r²SCAN+SOC run on D019 ZrNi3, substitutional platinum on the nickel site, 1-in-18 replacement finished: density of states within about 0.4 eV of the Fermi level = 0.344 states/eV per atom
LDA run on TiMoS4 (space group P-6m2, No. 187), substitutional phosphorus on the sulfur site (next to 3 Ti), 1-in-16 replacement finished: density of states within about 0.4 eV of the Fermi level = 0.279 states/eV per atom
vdW-DF run on B2 NiAl (space group Pm-3m) finished: density of states within about 0.4 eV of the Fermi level = 0.468 states/eV per atom
r²SCAN run on Al2In4N3P3 (space group Cm, No. 8) finished: density of states within about 0.4 eV of the Fermi level = 0.085 states/eV per atom
r²SCAN run on Zr6FeTeS (space group P-6) finished: density of states within about 0.4 eV of the Fermi level = 0.781 states/eV per atom, energy of mixing from Zr6FeTe2 and Zr6FeS2 in the P-62m structure = 3.528 meV/atom
TPSS run on CoRuCu2Al8 (space group I4/mmm, No. 139) finished: density of states within about 0.4 eV of the Fermi level = 0.418 states/eV per atom
WC run on Zr3Pd4Si2 (space group P-62m, No. 189) finished: density of states within about 0.4 eV of the Fermi level = 0.578 states/eV per atom
PBE run on ZrWN2 (space group P-6m2, No. 187), neutral missing nitrogen atom (next to 2 W and 3 Zr), 32-atom host supercell finished: density of states within about 0.4 eV of the Fermi level = 0.370 states/eV per atom